## La2Zn5Ge3 (space group Ibam)
r2SCAN results
volume-normalised absorption cross-section of a small spherical particle in water over 400–700 nm: 12 μm²/μm³
volume-normalised absorption cross-section of a small spherical particle in water over 700–1350 nm: 4.5 μm²/μm³

## Ca7Mg6Si14 (space group P6/mmm)
r2SCAN results
volume-normalised absorption cross-section of a small spherical particle in water over 400–700 nm: 11 μm²/μm³
volume-normalised absorption cross-section of a small spherical particle in water over 700–1350 nm: 6.0 μm²/μm³

## Ca2TiPt4Si3 (space group #115)
r2SCAN results
volume-normalised absorption cross-section of a small spherical particle in water over 400–700 nm: 17 μm²/μm³
volume-normalised absorption cross-section of a small spherical particle in water over 700–1350 nm: 7.8 μm²/μm³

## La3Ni4 (space group #63)
r2SCAN results
volume-normalised absorption cross-section of a small spherical particle in water over 400–700 nm: 14 μm²/μm³
volume-normalised absorption cross-section of a small spherical particle in water over 700–1350 nm: 4.6 μm²/μm³

## Cs3NaPb2F9 (space group #164)
r2SCAN results
volume-normalised absorption cross-section of a small spherical particle in water over 400–700 nm: 2.6 μm²/μm³
volume-normalised absorption cross-section of a small spherical particle in water over 700–1350 nm: 5.5 μm²/μm³

## Cu4Au2Ga (space group #65)
r2SCAN results
volume-normalised absorption cross-section of a small spherical particle in water over 400–700 nm: 21 μm²/μm³
volume-normalised absorption cross-section of a small spherical particle in water over 700–1350 nm: 2.7 μm²/μm³

## SrPdAu2Ge (space group Imm2)
r2SCAN results
volume-normalised absorption cross-section of a small spherical particle in water over 400–700 nm: 27 μm²/μm³
volume-normalised absorption cross-section of a small spherical particle in water over 700–1350 nm: 7.2 μm²/μm³

## Ca2Pt2O7 (space group #227)
r2SCAN results
volume-normalised absorption cross-section of a small spherical particle in water over 400–700 nm: 3.3 μm²/μm³
volume-normalised absorption cross-section of a small spherical particle in water over 700–1350 nm: 15 μm²/μm³